DFT results

According to r²SCAN, a CoAu<sub>2</sub>CuSn<sub>4</sub>(11-20) slab in P3m1, trigonal (6.2-Å-thick slab) has a density of states within about 0.2 eV of the Fermi level of 0.622 states/eV per atom. According to HSE06, Ge at the Ga position (next to 1 Au and 2 Ga) in Sc<sub>3</sub>Au<sub>2</sub>Ga<sub>4</sub> in C2/m, monoclinic (substituted fraction x = 1/16) has a density of states within about 0.4 eV of the Fermi level of 0.347 states/eV per atom. At the PBEsol level, Fe at the Co position (next to 4 Ge and 4 Si) in Co<sub>2</sub>Ni<sub>2</sub>Ge<sub>3</sub>Si<sub>5</sub> in Cm, monoclinic (16.7% Fe substitution) shows a density of states within about 0.4 eV of the Fermi level of 0.281 states/eV per atom. According to PBEsol, a Sc<sub>2</sub>PtSn(0 1 0) slab in P2<sub>1</sub>/m, monoclinic (8.8-Å-thick slab) has a density of states within about 0.2 eV of the Fermi level of 0.608 states/eV per atom. According to r²SCAN, a BaAg<sub>2</sub>InSe<sub>4</sub>(1 0 0) slab in I-42m, tetragonal (10.8-Å-thick slab) has a density of states within about 0.2 eV of the Fermi level of 0.487 states/eV per atom. According to HSE06, the (001) surface of TiNb2 in I4/mmm (9.6 Å film) has a calculated band gap of 0.00 eV. According to r²SCAN, Ti3C in Immm has an energy of formation of -0.53 eV per atom. At the HSE06 level, Mo at the Cu position in cubic Cu<sub>3</sub>N (substituted fraction x = 1/24) shows a substitution energy of 2.51 eV. According to HSE06, In<sub>3</sub>Ga<sub>2</sub>PSb<sub>4</sub> in R3m, rhombohedral has a density of states within about 0.4 eV of the Fermi level of 0.054 states/eV per atom. At the LDA level, a Ti<sub>2</sub>Pt<sub>3</sub>Zn(1 0 0) slab in C2/m, monoclinic (4.1-Å-thick slab) shows a density of states within about 0.2 eV of the Fermi level of 0.869 states/eV per atom and a largest spin moment on one atom of 0.001 μB. At the PBEsol level, the (100) surface of InB4Sb5 in Imm2 (3.7 Å film) shows an ionization potential of 5.04 eV. At the OFR2 level, Te at the I position in Ba<sub>2</sub>AgO<sub>6</sub>I in R-3, rhombohedral (substituted fraction x = 1/4) (remark: doubtful) shows a net spin moment of the cell of 0.011 μB and a largest spin moment on one atom of 0.002 μB. At the SOGGA level, InSb2O4Br in P4/mmm shows a calculated widest gap near the Fermi level of 0.794 eV and a calculated gap between filled and empty levels of 0.794 eV. According to HSE06, a NbRh<sub>5</sub>In<sub>4</sub>(1 0 1) slab in P4/mmm, tetragonal (11.9-Å-thick slab) has a calculated band gap of 0.00 eV. At the HSE06 level, Ti<sub>3</sub>TaAl<sub>2</sub>C<sub>2</sub> in P3m1, trigonal shows a density of states within about 0.4 eV of the Fermi level of 0.265 states/eV per atom. At the MS-B86bl level, PdPt<sub>5</sub>B<sub>4</sub> in C2, monoclinic shows an energy of formation of -0.23 eV per atom. According to r²SCAN, a neutral Ir-on-Pt antisite in Ir<sub>7</sub>Pt in Fm-3m, cubic (periodic cell with 32 atoms) has a density of states within about 0.4 eV of the Fermi level of 0.976 states/eV per atom. According to PBEsol, Ag<sub>5</sub>Al<sub>2</sub> in R-3m, rhombohedral (remark: without LO-TO splitting) has a top optical phonon of 278 cm⁻¹. According to r²SCAN, a neutral N vacancy (site 6 of 8) in YSc3Al4N8 in Cm (48-atom cell, from the pure elements) has a defect formation energy of 4.49 eV. At the HSE06 level, ordered Zr<sub>3</sub>Se<sub>1.5</sub>S<sub>0.5</sub> in Amm2, orthorhombic shows an energy of formation of -1.25 eV per atom. According to rev-vdW-DF2+SOC, a two-dimensional structure of rhombohedral CrCl<sub>3</sub> (1-layer) has an ionization potential of 6.76 eV. According to LDA, Nb at the Mn position in MnCl<sub>2</sub>Br<sub>2</sub> in P-1, triclinic (substituted fraction x = 1/6) has a net spin moment of the cell of 16 μB and a largest spin moment on one atom of 3.492 μB. According to r²SCAN, a neutral N vacancy (site 7 of 8) in SnGeSi4N8 in Pm (28-atom cell) has a largest shift of a host atom of 0.177 Å. At the r2SCANh level, SnPtS<sub>4</sub> in P-3m1, trigonal shows a calculated widest gap near the Fermi level of 1.200 eV and a calculated gap between filled and empty levels of 1.200 eV.